The As_Ga–H_i center in GaAs (charge -1, atom: As with 1 H at 1.57 Å and 4 As at 2.57 to 2.96 Å, part of the defect) was studied in r2SCAN meta-GGA, where its net Bader charge on As in the ground state equals 0.45 e and its defect-induced change in the Bader charge on arsenic equals 1.12 e.